DFT results

V₂WB₂P₂ (P6₃/mmc) by DFT (r2SCAN) -> E_f -0.7 eV/atom
cerium iridium gallium silicide (CeIr₂GaSi) (P4/nmm) by DFT (PBE) -> E_f -0.9 eV/atom
Nd₂O₂(O₂) (C2/m) by DFT (r2SCAN) -> E_f -3.1 eV/atom
strontium actinium oxide (Sr₂Ac₆O₁₁) (R3̄m) by DFT (r2SCAN) -> E_f -3.4 eV/atom